Simulation summary

r2SCAN+rVV10 predicts that H2O2 adsorbed on β-Si3N4(0001) with 6.0 OH and 6.0 NH per nm² (coverage 0.67 per nm², intact) (remark: the surface is metastable, as it has a lower form) has a shortest hydrogen bond (O-H···O), adsorbate H to acceptor of 1.78 Å, a largest change in O–H bond distance upon adsorption of 0.018 Å and a largest O-O bond length change upon adsorption of 0.002 Å.

r2SCAN+rVV10 predicts that tBuNH2 adsorbed on hydroxylated α-Al2O3(0001), with 15.3 bridging OH per nm² (coverage 0.73 per nm², intact) has a d$_{min}$(H···O) for N-H···O hydrogen bonds donated by the adsorbate of 1.97 Å.